## H-covered Ge(001)-2×1, with one Sn atom as the first atom's partner in its dimer, reaction H* + H* → H2(g) (recombinative desorption) at neighbouring atoms of two dimers in one row (Ge-H and Ge-H), A = 2.56 nm² per surface cell
transition-state theory on r2SCAN+rVV10 results
remark: this method missed its lab check on barriers
log10 of the rate constant of crossing the barrier in s⁻¹ (300 °C): -0.9
log10 of the rate constant of crossing the barrier in s⁻¹ (400 °C): 1.2
log10 of the rate constant of crossing the barrier in s⁻¹ (500 °C): 2.7

## hexagonal Ni3N, DFT-r2SCAN optimised crystal structure
LAK results
ballistic conductance per area (across the (0001) plane): 0.665 ×10¹⁵ S/m²
ballistic conductance per area (across the (10-10) plane): 0.409 ×10¹⁵ S/m²
ballistic conductance per area (across the (11-20) plane): 0.411 ×10¹⁵ S/m²
ballistic conductance per area (across the (10-11) plane): 0.546 ×10¹⁵ S/m²

## clean Si(001)-2×1, reaction C (adatom) + Si (top layer) → C (top layer) + Si (adatom) (an adatom's exchange into the top layer), 2.36 nm² cell
transition-state theory on rev-vdW-DF2//r2SCAN+rVV10 results
remark: not checked against measurements
log10 of the rate constant of crossing the barrier in s⁻¹ (400 °C): 6.6
log10 of the rate constant of crossing the barrier in s⁻¹ (600 °C): 8.1
log10 of the rate constant of crossing the barrier in s⁻¹ (800 °C): 9.0
log10 of the rate constant of crossing the barrier in s⁻¹ (1000 °C): 9.7

## electron-impact fragmentation of WCl5(SH) gas into the positive ion WCl5⁺ and the negative ion SH⁻
PBE0-D3(BJ)//ωB97X-D3(BJ) results
remark: not checked against measurements
thermochemical threshold energy at 0 K: 7.80 eV

## amorphous mixed oxide of indium, gallium and zinc in the atomic proportions 3:2:1, O atom (bonded to 2 In and 1 Ga; 2.41 Å from the defect) at an O vacancy (charge +2; the missing O was bonded to 2 In and 1 Ga; nearest metals In at 2.0 Å, In at 2.4 Å, Ga at 2.6 Å, Ga at 3.0 Å and Ga at 3.4 Å)
r2SCAN results
remark: such values missed their lab check; a learned potential made the glass
quadrupole coupling C_Q of ¹⁷O: 4.97 MHz
field-gradient asymmetry η: 0.51

## Re2P (rhenium phosphide) (Pnma), r²SCAN geometry, b < a < c setting
r2SCAN + Boltzmann transport with a constant mean free path results
remark: not checked against measurements
transverse orbital magnetoresistance Δρ/ρ (averaged over three axes, with field times mean free path at 100 T nm): 1.1 %
transverse orbital magnetoresistance Δρ/ρ (averaged over three axes, with field times mean free path at 1000 T nm): 23 %
longitudinal orbital magnetoresistance Δρ/ρ (averaged over three axes, with field times mean free path at 100 T nm): 0.47 %
longitudinal orbital magnetoresistance Δρ/ρ (averaged over three axes, with field times mean free path at 1000 T nm): 9.3 %

## *CH3CH(CH3)CH3 → *CH3CH(CH2)CH3 + *H on the Al/Co-terminated CoAl(110) facet
RPBE//rev-vdW-DF2 results
remark: not checked against measurements
reaction energy (each species adsorbed separately): 0.15 eV

## PI → P + I (gas phase)
r2SCAN-D4//ωB97X-D3(BJ) results
remark: not checked against measurements
bond dissociation energy at 0 K: 2.34 eV

## amorphous HfO2, reaction Hf-O + H2 → Hf-H + H-O of one molecule with one Hf-O bond, at one 2.2 Å bond picked as typical, with the attacked Hf bonded to 8 O, and the leaving O to 3 Hf at angles of 103° and 144° to the bond
r2SCAN on r2SCAN+rVV10 geometries results
remark: barely checked against measurements; a learned potential made the glass; other bonds change too; probably about 0.2 eV too low, to judge by coupled cluster on molecules; the search is unsure in glasses with a metal; includes the molecule's move from another atom, where it may react more easily; the attacked bond doesn't fully break; a higher saddle may lie on the way
activation barrier (from the molecule's lowest state beside the bond): 2.25 eV

## gaseous SbCl2(NMe2), name: dichloro(dimethylamido)antimony
ωB97M-V without VV10//ωB97X-D3(BJ) results
dipole moment: 3.16 D

## a Si vacancy near the interface of pseudomorphic Si0.75Ge0.25 on Si(001), 4.8 Å into the Si0.75Ge0.25 from interface 1, at a site bonded to 4 Si
HSE06 results
remark: one site in one model
net spin moment (charge state -1): 1 μB
shortest distance across the vacancy, Si-Si (charge state -1): 2.74 Å
largest Hirshfeld spin of one atom, on Si (charge state -1): 0.28 μB

## superlattice built from repeated rutile TiO2/GeO2 (001) bilayers, 3 and 1 cation planes in turn, stress-free, space group Amm2, the ideal rutile cell's axes a ≤ b, single domain at 0 K and fixed strain
r2SCAN+rVV10 with PBEsol's Born charges and ε∞ results
remark: this method missed its lab check; the cell is polar, so this may be a frozen ferroelectric's response; undoped rutile TiO2 comes out much too soft
lowest principal static permittivity: 51.8
middle principal static permittivity: 78.8
highest principal static permittivity: 107

## polar orthorhombic (Pca21) ZrO2, (001) film at +2% biaxial strain, uniform polarization reversal with the polar and spacer layers swapping roles
LDA results
remark: not checked against measurements
spontaneous polarization (half the charge switched along c): 50.3 μC/cm²

## SiFI2 adsorbed on Si-terminated Mo3Si(110)
rev-vdW-DF2 results
remark: this method missed its lab check
formation energy (against HF(g), SiH4(g), HI(g) and H2(g)): -4.63 eV

## TiC (titanium carbide) (Fm-3m), one H atom captured by the C monovacancy, H coordinated by 6 Ti
r2SCAN results
remark: not checked against measurements
binding energy of interstitial H to the vacancy (positive if they attract, without zero-point energy): 1.94 eV
binding energy of interstitial H to the vacancy (positive if they attract, with zero-point energy): 2.09 eV

## gas-phase oxidative addition of HCl to Co(CO)3 to form CoHCl(CO)3
transition-state theory with Eckart tunneling on CCSD(T)//ωB97X-D3(BJ) results
remark: the same calculation in ωB97M-V missed its lab check on rates; overstated, as the saddle lies below the reactants; may be far slower at low pressure; its basis overbinds saddles with such heavy atoms, so the barrier is probably too low
log10 of the rate constant in cm³ molecule⁻¹ s⁻¹ (100 °C, high-pressure limit): -9.5
log10 of the rate constant in cm³ molecule⁻¹ s⁻¹ (200 °C, high-pressure limit): -9.7
log10 of the rate constant in cm³ molecule⁻¹ s⁻¹ (300 °C, high-pressure limit): -9.9
log10 of the rate constant in cm³ molecule⁻¹ s⁻¹ (400 °C, high-pressure limit): -10.1

## additional O atom in a-WN, one simulated sample, most stable site, local environment of W at 1.98, 2.07 and 2.14 Å, neglecting zero-point motion
RPBE on rescaled r2SCAN geometries results
remark: not checked against measurements; the glass itself settled at a site, which makes this unsure; a learned potential made the glass
solution energy at the most stable site (per atom, from triplet O2 gas): -2.07 eV

## restructured bare (010)-oriented beta-Ga2O3 surface after exchanging 7.3 × 10¹⁴ O atoms/cm² for 2 F apiece, removal of one surface atom as GaF3(g), surface area of 1.37 nm² per cell
rev-vdW-DF2//r2SCAN+rVV10 results
remark: not checked against measurements; a rebuilt layer, which a real surface needn't reach; an upper bound
removal energy (at the easiest site found, with any ligands taken from the surface): 3.95 eV

## B-Ta2O5, Ga(Ta) defect
DD-RSH-CAM results
zero phonon line (electron capture at charge -1): 3.46 eV
relaxation energy (electron capture at charge -1): 1.99 eV
mean phonon energy (electron capture at charge -1): 50 meV
lower bound on the Huang Rhys factor (electron capture at charge -1): 39.9
classical barrier to nonradiative capture (electron capture at charge -1): 0.27 eV
emission peak if radiative (electron capture at charge -1): 1.47 eV

## 4-layer WS2 homostructure with AbA CaC AcA CbC interlayer registry, stacking listed bottom to top, anions in uppercase
LDA results
remark: not checked against measurements
spacing between the facing atomic planes of layers 1 and 2 (from the bottom): 2.939 Å
spacing between the facing atomic planes of layers 2 and 3 (from the bottom): 2.948 Å
spacing between the facing atomic planes of layers 3 and 4 (from the bottom): 2.939 Å

## SrAu3Ge (strontium gold germanide) (P4/nmm), DFT-r2SCAN optimised crystal structure
PBEsol + Boltzmann transport with a constant mean free path results
remark: the same calculation in r2SCAN missed its lab check
apparent carrier density from the size of the mean Hall coefficient at 295 K: 2.12 ×10²² cm⁻³
Hall mobility at 295 K per nm of mean free path: 2.12 cm²/(V s)

## beta-Si3N4, Se(N) defect, 3-fold Si-coordinated N site, mean distance 1.73 Å, total magnetic moment 1 μB for q = 0 and 0 μB for q = -1
r2SCAN results
remark: one charge is never the lowest (negative U); this method missed its lab check
transition level above valence band (0/-1): 3.01 eV
transition level below conduction band (0/-1): 1.97 eV

## isolated system of one neutral silicon atom and one neutral calcium atom, lab energies for Ca on stationary Si, classical scattering off the repulsive wall of the lowest electronic state found
scalar-relativistic r2SCAN results
remark: not checked against measurements
nuclear stopping cross section (at 243 eV): 392 eV Å²
nuclear stopping cross section (at 728 eV): 651 eV Å²
nuclear stopping cross section (at 2427 eV): 930 eV Å²
nuclear stopping cross section (at 7281 eV): 1210 eV Å²

## NiSi (nickel silicide) (Pnma), diffusion of interstitial helium, on the way He takes a site of Si and pushes that atom out, in the fastest direction, along [010], under 1 bar of He, as if the solution stayed dilute and no compound formed
PBEsol + harmonic transition-state theory on rescaled r2SCAN geometries and vibrations results
remark: not checked against measurements
log10 of the permeability in atoms/(m s) (100 °C): -48.3
log10 of the permeability in atoms/(m s) (400 °C): -19.6
log10 of the permeability in atoms/(m s) (800 °C): -6.2

## AlSb (aluminum antimonide) (F-43m), antiphase boundary with (110) as its boundary plane, offset in-plane from the ideal structure, free-electron density ne = 2×10²⁰/cm³
r2SCAN results
remark: not checked against measurements
fault energy: 437 mJ/m²

## CH3CHCH2 on tetragonal WSi2(112) with Si termination
r2SCAN+rVV10//rev-vdW-DF2 results
remark: the same calculation in rev-vdW-DF2 missed its lab check on binding energies
harmonic free energy of adsorption at 10 Pa (200 °C): -0.18 eV
harmonic free energy of adsorption at 10 Pa (300 °C): 0.10 eV
harmonic free energy of adsorption at 10 Pa (400 °C): 0.37 eV

## gas-phase reaction GeCl4 + H2S → GeCl3(SH) + HCl
transition-state theory on ωB97M-V//PBE0-D3(BJ) results
remark: not checked against measurements; the barrier from the reactants' complex may be much higher
log10 of the rate per molecule in s⁻¹ under 100 Pa of the co-reactant (200 °C): -11.8
log10 of the rate per molecule in s⁻¹ under 100 Pa of the co-reactant (300 °C): -9.2
log10 of the rate per molecule in s⁻¹ under 100 Pa of the co-reactant (400 °C): -7.4

## intermetallic NiAl (Pm-3m), In(Al) defect
r2SCAN results
relaxation volume (216-site supercell): 7.5 Å³
distance from the defect atom to the nearest Ni atom: 2.58 Å
Bader charge of the In defect atom: 0.19 e

## a single Bi adatom on Ir(111)
PBEsol results
remark: the same calculation in r2SCAN+rVV10 missed its lab check on barriers
hopping diffusion barrier in the easiest direction: 0.242 eV

## wurtzite-structure GaN with an overall cation-site Sc fraction of 50% and the dopants placed only in every other basal plane, unstrained Ga24Sc24N48 supercell
LDA results
remark: the same calculation in r2SCAN+rVV10 missed its lab check
optical permittivity perpendicular to c: 6.61
optical permittivity along c: 6.46

## Si(110):H with one H per top Si, etch step (*Si)(*SiH)SiF2 + H2O(g) → (*Si)SiF2(OH) + *SiH2 (H2O breaking the Si-Si chain bond; once the site has reacted with 1 HF), surface area of 1.25 nm² per cell
ωB97M-V//r2SCAN+rVV10 results
remark: not checked against measurements
adsorption energy before reaction (negative if bound): -0.23 eV
reaction energy (from the separated reactants to the product): -0.19 eV
reaction energy (from the separated reactants to the product, at the best site found): -0.68 eV

## a free-standing (100) film of 6 cation layers cut from brookite (Pbca) TiO2, indexed on a 9.2 × 5.4 × 5.1 Å cell, with 1 × (O replaced by NH) on each face per 28 Å² cell
HSE06 on r2SCAN+rVV10 geometries results
remark: not checked against measurements; sensitive to the arrangement of H
magnitude of the difference between its faces' vacuum levels: 0.01 eV
change in ionisation energy from the bare film (from the bulk band edge, mean of both faces): -1.07 eV